Computed values

Task: estimate the DFT (r2SCAN) result for tetragonal ScHfCoZn (space group P4mm, No. 99) (ferromagnetic) (remark: doubtful).
Answer: largest atomic spin magnetic moment 1.302 Bohr magnetons

Task: estimate the vdW-DF-C09 result for C12H20CoN2O12 (space group C2/m) (at 2 GPa).
Answer: largest atomic spin magnetic moment 2.643 Bohr magnetons

Task: estimate the DFT (r2SCAN) result for CdMn3Se2Te2 (space group R3m) (at 0.5 GPa) (remark: not the ground state).
Answer: largest atomic spin magnetic moment 4.455 Bohr magnetons

Task: estimate the BEEF-vdW result for monoclinic H<sub>4</sub>NiO<sub>2</sub>F<sub>2</sub> (space group C2/m, No. 12).
Answer: largest atomic spin magnetic moment 1.699 Bohr magnetons

Task: estimate the DD-RSH-CAM result for beta-O.
Answer: largest atomic spin magnetic moment 0.722 Bohr magnetons

Q: What does HSE12 give for trigonal K<sub>2</sub>BaMnV<sub>2</sub>O<sub>8</sub> (space group P-3m1, No. 164)?
A: The largest atomic spin magnetic moment is 4.573 Bohr magnetons.

Task: estimate the hybrid DFT (HSE06) result for TiVMo2O6 (space group R3) (+2% uniaxial strain along [0001], other dimensions held) (remark: doubtful).
Answer: largest atomic spin magnetic moment 2.090 Bohr magnetons

Task: estimate the hybrid DFT (HSE06) result for trigonal SrCoPdO<sub>6</sub> (space group P-31m, No. 162) (uniaxial strain ∥ [0001]: +2%, transverse dimensions constant).
Answer: largest atomic spin magnetic moment 1.044 Bohr magnetons

Q: What does MS2 give for orthorhombic TiVO<sub>4</sub> (space group Pmc2<sub>1</sub>, No. 26)?
A: The largest atomic spin magnetic moment is 1.031 Bohr magnetons.

Task: estimate the PBEsol+SOC result for CuFeBr2I2 (space group C2).
Answer: largest atomic spin magnetic moment 3.504 Bohr magnetons and maximum absolute site-resolved orbital moment m<sub>orb</sub> 0.107 Bohr magnetons

Task: estimate the LDA+U result for CdVF6 (space group Fm-3m) (spins alternating (001) planes).
Answer: largest atomic spin magnetic moment 0.952 Bohr magnetons

Q: What does hybrid DFT (HSE06) give for tetragonal Pb<sub>2</sub>ZnOsO<sub>6</sub> (space group I4/m, No. 87)?
A: The largest atomic spin magnetic moment is 1.615 Bohr magnetons.